With PBEsol, we obtain for Ga5P2As3 (R3m) (uniaxial [11-20] strain of +0.75%) a conduction-band effective mass of 0.06 m0. With r2SCAN, we obtain for HZO (P-4m2) (uniaxial [001] strain of -1%) a calculated electronic band gap of 4.63 eV. With PET-OMat-S (machine-learned potential), we obtain for HfNbSiGe (Pmmm) a shear modulus (VRH average) of 48.00 GPa and a Young's modulus (Voigt–Reuss–Hill average) of 128.9 GPa. With LDA, we obtain for iron nickel boride (FeNiB2) (Pmn21) (+2% equibiaxial strain in (001), other strain components zero) (remark: doubtful) a density of states within about 0.2 eV of the Fermi energy of 0.292 states/eV per atom. Calculations on cobalt tin telluride (Co3Sn2Te2) (R-3m) with PBEsol yield a density of 8.871 g/cm³, an average nearest-neighbour interatomic distance of 2.529 Å, an a of 5.430 Å, a unit-cell edge length c of 14.72 Å and a mean bond length between the Te site and its 3 nearest neighbours of 2.415 Å. Calculations on aluminum indium gold antimonide (AlInAu2Sb4) (P222) with PBEsol yield a density of 9.082 g/cm³, an average nearest-neighbour interatomic distance of 2.804 Å, an a of 3.125 Å, a b-axis lattice constant of 7.705 Å, a unit-cell edge length c of 7.767 Å and a mean bond length between the Au site and its 6 nearest neighbours of 2.896 Å. With PBEsol, we obtain for copper indium fluoride (CuInF4) (C2/m) (-2.4% equibiaxial strain in (001), other strain components zero) (remark: without LO-TO splitting) a highest phonon wavenumber at q = 0 (without LO–TO splitting) of 469 cm⁻¹. Calculations on colquiriite-type LiCaCrF6 (spin-polarized, FM) with HSE06 yield a magnetic moment of 0.33 Bohr magnetons per atom. Calculations on barium lead hafnium oxide (BaPbHf2O6) (P4/mmm) with PET-OMat-S+D3(BJ) (machine-learned potential) yield an atomic volume of 14.4 Å³/atom. With r²SCAN+rVV10, we obtain for iron scandium oxide (FeScO3) (R32) (at 4 GPa) a magnetic moment of 0.00 Bohr magnetons per atom. Calculations on Mg10GaAs (Amm2) with PBEsol yield a density of 2.540 g/cm³, an average nearest-neighbour interatomic distance of 2.977 Å, an a of 10.19 Å, a b-axis lattice constant of 3.186 Å, a unit-cell edge length c of 15.62 Å and a mean bond length between the Ga site and its 12 nearest neighbours of 3.051 Å. With r²SCAN0, we obtain for TiSi2O6 (C222) a calculated minimum direct band gap of 7.031 eV.